Calculated properties

compound  symmetry  functional  remark  result
HfWZr$_{2}$C$_{4}$  R$\bar{3}$m  PET-MAD-S 1.6 (machine-learned potential)  without LO-TO splitting  highest Γ-point phonon frequency 676 cm⁻¹
BaScGeF  P4/nmm  GLLB-SC  -  effective mass of electrons 2.48 m_e